DFT results

CH₃CHCHC on Ru(101̄1) was studied in rev-vdW-DF2, where its net Bader charge on the adsorbate equals -0.60 e, its work function change on adsorption (one adsorbate per 0.93 nm²) equals -0.58 eV and its highest harmonic wavenumber of the adsorbate equals 3019 cm-1. Within r²SCAN+rVV10, SiMeCl3 adsorbed on bare W(110) (molecular adsorption, coverage 0.88 nm⁻²) (remark: at best metastable, as a reacted form is lower in r2SCAN+rVV10) is found to have a net Bader charge on the adsorbate of -0.08 e and a work function change on adsorption of -0.89 eV. octafluorocyclobutane adsorbed on TiN(111), with a full layer of O in the places of the next N (molecular adsorption, coverage 1.08 nm⁻²) was studied in r²SCAN+rVV10 (remark: an idealized termination), where its net Bader charge on the adsorbate equals -0.02 e and its work function change on adsorption equals -0.03 eV. Ti(OMe)4 adsorbed on fluorinated monoclinic HfO2(-111), with 18.3 F per nm² (molecular adsorption, coverage 0.76 nm⁻²) was studied in r²SCAN+rVV10 (remark: the surface is metastable, as it has a lower form; a bond of the surface opens), where its net Bader charge on the adsorbate equals 0.26 e and its vacuum level shift on adsorption equals -1.86 eV. CHF₃ adsorbed on Si(100)-(2×1) with one OH and one H per dimer, all OH on the same side of the row (molecular adsorption, coverage 0.85 nm⁻²) was studied in r²SCAN+rVV10, where its net Bader charge on the adsorbate equals -0.03 e and its vacuum level shift on adsorption equals 0.02 eV. Within rev-vdW-DF2, Ru(C₂H₄)F₄ on Al-terminated RuAl(100) is found to have a net Bader charge on the adsorbate of -2.52 e, a work function change on adsorption (one adsorbate per 1.07 nm²) of 0.68 eV and a highest harmonic wavenumber of the adsorbate of 3124 cm-1. Within rev-vdW-DF2, CH₃* on Cl-precovered Rh(111), 6.0 Cl nm⁻² (surface cell area 1.01 nm²) is found to have a net Bader charge on the adsorbate of -0.09 e, a work function change on adsorption of 0.01 eV and a highest harmonic wavenumber of the adsorbate of 3038 cm-1. NH2 adsorbed on bare monoclinic ZrO2(-111) (coverage 0.75 per nm², intact) was studied in r²SCAN+rVV10, where its net Bader charge on the adsorbate equals -0.04 e, its vacuum level shift on adsorption equals -0.39 eV and its magnitude of the adsorbate's Hirshfeld spin moment equals 0.81 μB. CCO* on O-precovered Mo(110), 10.7 O nm⁻² (surface cell area 1.12 nm²) was studied in rev-vdW-DF2 (remark: the layer has a lower arrangement that the search missed), where its net Bader charge on the adsorbate equals -0.76 e, its work function change on adsorption equals 0.17 eV and its highest harmonic wavenumber of the adsorbate equals 2111 cm-1. Within r²SCAN+rVV10, NMe3 adsorbed on bare α-MoO3(010) (molecular adsorption, coverage 0.77 nm⁻²) (remark: the gap nearly closes, so it's sensitive to the cell and method) is found to have a net Bader charge on the adsorbate of 0.49 e, a vacuum level shift on adsorption of -1.46 eV and a magnitude of the adsorbate's Hirshfeld spin moment of 0.52 μB. H2 adsorbed on amorphous InGaZnO4 with 6.9 OH per nm² (coverage 0.86 per nm², intact) was studied in r²SCAN+rVV10 (remark: one small patch, and a learned potential made the glass; the surface is metastable, as it has a lower form), where its net Bader charge on the adsorbate equals 0.00 e and its vacuum level shift on adsorption equals 0.01 eV. Cu(C₂H₄) adsorbed on θ-CuAl₂(001) with Al termination was studied in rev-vdW-DF2 (remark: some starts fell apart, so it may be short-lived), where its net Bader charge on the adsorbate equals -0.67 e, its work function change on adsorption (one adsorbate per 1.46 nm²) equals -0.21 eV and its highest harmonic wavenumber of the adsorbate equals 3139 cm-1. Within rev-vdW-DF2, ScI₂ adsorbed on Al₃Sc(111) exposing both Al and Sc atoms is found to have a net Bader charge on the adsorbate of 0.05 e, a work function change on adsorption (one adsorbate per 1.16 nm²) of -0.02 eV and a highest harmonic wavenumber of the adsorbate of 229 cm-1. Within rev-vdW-DF2, SiFI adsorbed on NiSi(111) exposing both Ni and Si atoms (remark: the surface itself rearranges; an adsorbate has partly split) is found to have a net Bader charge on the adsorbate of -0.23 e, a work function change on adsorption (one adsorbate per 1.16 nm²) of 0.07 eV and a highest harmonic wavenumber of the adsorbate of 805 cm-1. Within r²SCAN+rVV10, TaCl5 adsorbed on β-Si3N4(0001) with 6.0 F and 6.0 NH per nm² (coverage 0.67 per nm², intact) is found to have a net Bader charge on the adsorbate of 0.02 e and a vacuum level shift on adsorption of 0.12 eV. CH₂C(N)CH₂O on Cu(111) was studied in rev-vdW-DF2, where its net Bader charge on the adsorbate equals -1.31 e, its work function change on adsorption (one adsorbate per 0.9 nm²) equals -0.50 eV and its highest harmonic wavenumber of the adsorbate equals 3080 cm-1.